Calculated properties

Al3ZnMg3Ge2 [#157] by r²SCAN → electronic density of states near the Fermi level (within about 0.4 eV) 0.263 states/eV per atom
ZnPtBa [#194] by HSE06 → electronic density of states near the Fermi level (within about 0.4 eV) 0.358 states/eV per atom
Al3RhRu2 [#123], rhodium-site manganese (Mn_Rh), substitution level 1/4 by PBEsol → electronic density of states near the Fermi level (within about 0.4 eV) 0.579 states/eV per atom, spin polarization near EF -8.52 %, net magnetic moment of the simulation cell (spin only) 3.132 Bohr magnetons, max. atomic spin moment ms 2.848 Bohr magnetons
Nb5Si3 [#69], niobium-site bismuth (Bi_Nb) (4-fold site), substitution level 1/20 by r²SCAN → electronic density of states near the Fermi level (within about 0.4 eV) 0.467 states/eV per atom
NiCaSi3 [#107], neutral antisite nickel on the calcium sublattice (Ni_Ca), 25-site supercell by r2SCAN+rVV10 → electronic density of states near the Fermi level (within about 0.4 eV) 0.319 states/eV per atom
AuPtTi [#107], neutral antisite titanium on the gold sublattice (Ti_Au), 27-site supercell by vdW-DF-cx → electronic density of states near the Fermi level (within about 0.4 eV) 0.700 states/eV per atom
Zr4HfC5 [#139], neutral missing carbon atom (v_C) (next to 4 Hf and 2 Zr), 50-site supercell by SOGGA → electronic density of states near the Fermi level (within about 0.4 eV) 0.162 states/eV per atom
Al8Au4CaSi [#99], neutral missing gold atom (v_Au) (site 1 of 4), 28-site supercell by HSE06 → electronic density of states near the Fermi level (within about 0.4 eV) 0.257 states/eV per atom
Ga5Zn3 [#166], neutral missing gallium atom (v_Ga) (next to 2 Ga and 4 Zn), 32-site supercell by HSE06 → electronic density of states near the Fermi level (within about 0.4 eV) 0.311 states/eV per atom
RhSc3 [#62], scandium-site lutetium (Lu_Sc) (12-fold site), substitution level 1/24 by r2SCAN+rVV10 → electronic density of states near the Fermi level (within about 0.4 eV) 0.912 states/eV per atom
MoTa5N6 [#174], nitrogen-site phosphorus (P_N), 16.7% P-doped by TM → electronic density of states near the Fermi level (within about 0.4 eV) 0.313 states/eV per atom
TiTaCoRuAl4 [Pmm2] by r²SCAN → electronic density of states near the Fermi level (within about 0.4 eV) 0.609 states/eV per atom, excess enthalpy over a mechanical mixture of P4mm TiTaCo2Al4 and P4mm TiTaRu2Al4 4.554 meV per atom
GaRh3CaGe [#187], gallium-site lithium (Li_Ga), substitution level 1/6 by HSE06 → electronic density of states near the Fermi level (within about 0.4 eV) 0.344 states/eV per atom
Bi5Ca8S [#82] by vdW-DF3-opt2 → electronic density of states near the Fermi level (within about 0.4 eV) 0.430 states/eV per atom
InPtZr [#216] by r²SCAN (remark: doubtful: the average over energy may be far from the value at the Fermi level itself, and can even change the other way) → electronic density of states near the Fermi level (within about 0.4 eV) 1.217 states/eV per atom
SnZr3Te8 [#186], neutral argon at an interstitial site (Ar_i), 24-site supercell by MGGAC → electronic density of states near the Fermi level (within about 0.4 eV) 0.317 states/eV per atom
Ba2Mg6Ga3 [P31m], Pb substituting for Ga, 1 in 9 by r²SCAN → electronic density of states near the Fermi level (within about 0.4 eV) 0.599 states/eV per atom
SnRh7 [#225], tin-site indium (In_Sn), substitution level 1/4 by r²SCAN → electronic density of states near the Fermi level (within about 0.4 eV) 1.042 states/eV per atom
Rh6SrGeAs3 [#187] by r²SCAN → electronic density of states near the Fermi level (within about 0.4 eV) 0.447 states/eV per atom
Ru4GeSi3 [P4/mmm], As substituting for Ge, 1 in 4 by HISS → electronic density of states near the Fermi level (within about 0.4 eV) 0.115 states/eV per atom
LaNiSb2 [P4/nmm] by PBEsol → electronic density of states near the Fermi level (within about 0.4 eV) 0.642 states/eV per atom
RhHfGe [#157] by r2SCAN+SOC → electronic density of states near the Fermi level (within about 0.4 eV) 0.526 states/eV per atom
NiCr3 [#223] by HSE06 → electronic density of states near the Fermi level (within about 0.4 eV) 0.984 states/eV per atom
La4P3F [#65], phosphorus-site oxygen (O_P) (site 1 of 2), substitution level 1/12 by PBEsol → electronic density of states near the Fermi level (within about 0.4 eV) 0.434 states/eV per atom